Calculated properties

Compound; Case; Theory; Remark; Result
wurtzite ZnO with cerium substituted on 2.08% of cation sites and a compensating cation-vacancy concentration of 2.08% of cation sites; single-domain, fully relaxed Zn₄₆CeO₄₈ supercell, one special quasi-random structure; r2SCAN+rVV10; -; "e33 (clamped-ion) -0.69 C m⁻²; ion-relaxation contribution to e33 2.10 C m⁻²; elastic constant C33 without internal-strain relaxation 313 GPa"
B4 Zn₀.₆₇Mg₀.₃₃O with 8.33% S occupancy of the anion site; single-domain, fully relaxed Zn₃₂Mg₁₆O₄₄S₄ supercell, one special quasi-random structure; r2SCAN+rVV10; -; "e33 (clamped-ion) -0.47 C m⁻²; ion-relaxation contribution to e33 1.84 C m⁻²; elastic constant C33 without internal-strain relaxation 282 GPa"
polar Pca2₁ Hf₀.₅Zr₀.₅O₂ with cation-site fractions of 9.38% Sc and 9.38% V; at zero stress, single quasirandom Hf₁₃Zr₁₃Sc₃V₃O₆₄ supercell without domain walls, tensor axes: 1 long axis, 3 along P (P = 0 in fluorite); r2SCAN+rVV10; functionals disagree widely; "e33 (clamped-ion) 0.57 C m⁻²; ion-relaxation contribution to e33 -1.95 C m⁻²"
wurtzite ZnO with Sc on 8.33% of the cation sites and compensating vacancies on 4.17% of the cation sites; stress-free, one quasi-random Zn42Sc4O48 cell, single domain; r2SCAN+rVV10; functionals disagree widely; "e33 (clamped-ion) -0.59 C m⁻²; ion-relaxation contribution to e33 2.45 C m⁻²"